Simulation summary

r²SCAN+D3(BJ)-ATM gives the aluminum gallium selenide AlGaSe5 (I-4) a minimum optical phonon frequency ω_min at the Γ point (imaginary modes negative) of 93.12 1/cm, a one-third of the trace of the high-frequency dielectric tensor of 8.996, an orientationally averaged refractive index in the long-wavelength limit of 2.999 and an optical birefringence (extraordinary minus ordinary) of -0.670.

PBEsol predicts that Zn6S3Se2Te (P31m) has a minimum optical phonon frequency ω_min at the Γ point (imaginary modes negative) of 56.16 1/cm.